[optB86b-vdW on r²SCAN geometries] Ti₂CN (I4₁/amd, tetragonal), vacancy-assisted Na migration, ordered alloy, substitutional on the Ti site, paired with a Ti vacancy (remark: not checked against measurements; activation energies built on it missed their lab check): migration energy for three-dimensional diffusion = 4.17 eV, energy of the highest solute–vacancy exchange transition state above the lowest-energy solute–vacancy pair = 3.11 eV
[PBEsol on r²SCAN geometries] MoC (P-6m2), Re migration by the vacancy mechanism, on Mo's site, paired with a vacancy of Mo (remark: not checked against measurements; a structure wasn't relaxed in its final electronic state; activation energies built on it missed their lab check): migration energy along [001] = 3.49 eV, upper-bound activation energy for migration in three dimensions = 4.18 eV, energy of the highest solute–vacancy exchange transition state above the lowest-energy solute–vacancy pair = 3.49 eV
[RPBE on r²SCAN geometries] NiSi (Pnma, orthorhombic), vacancy-assisted Pt migration, Pt_Si + V_Si start, lowest-energy pair with Pt on the Ni site, axes b < a < c (remark: not checked against measurements; activation energies built on it missed their lab check): migration energy along [010] = 1.34 eV, upper-bound activation energy for migration in three dimensions = 1.74 eV, energy of the highest solute–vacancy exchange transition state above the lowest-energy solute–vacancy pair = 1.34 eV
[PBEsol on r²SCAN geometries] HfN (Fm3̄m, cubic), vacancy-assisted Ir migration, substitutional on the Hf site, paired with V_Hf (remark: not checked against measurements; activation energies built on it missed their lab check): migration energy for three-dimensional diffusion = 2.88 eV, energy of the highest solute–vacancy exchange transition state above the lowest-energy solute–vacancy pair = 0.83 eV
[PBEsol] diffusion of the interstitial F along the Σ5 (210)[001] symmetric tilt grain boundary in CsCl-type NiAl (remark: not checked against measurements): migration energy along [001] = 0.11 eV, migration energy along [12̄0] = 2.01 eV, excess migration barrier over bulk for the easiest direction = -0.13 eV, migration barrier in the easiest direction minus the bulk's, plus the segregation energy = -2.18 eV
[PBEsol on r²SCAN geometries] NbC (Fm3̄m, cubic), diffusion of interstitial Au (remark: not checked against measurements; the ideal crystal is unstable in this method): migration energy for three-dimensional diffusion = 4.16 eV, dissolution energy of Au at the rate-limiting saddle point (reference: bulk gold) = 12.53 eV, energy of the true interstitial relative to the lowest-energy configuration, in which it occupies a host site = 2.26 eV, activation energy for migration as a true interstitial, with no stop on a host atom's site = 1.90 eV
[HSE06 on r²SCAN geometries] HfB₂ (P6/mmm, hexagonal), diffusion of interstitial Al (remark: not checked against measurements; a hybrid on so coarse a k-mesh is unreliable in a metal): migration energy for three-dimensional diffusion = 4.52 eV
[r²SCAN] diffusion of the Mo vacancy along the coincidence interface of tetragonal MoSi2(110) with Si-terminated 3C-SiC(111), matched at 4:9 surface cells, rotated by 0.1°, SiC strained by -2% and -2.3% (remark: this method missed its lab check; an idealized interface): migration energy along [1̄11] = 3.71 eV, in-plane diffusion barrier ⊥ [1̄11] = 3.71 eV, excess migration barrier over bulk for the easiest direction = -2.19 eV, migration barrier in the easiest direction minus the bulk's, plus the segregation energy = -3.84 eV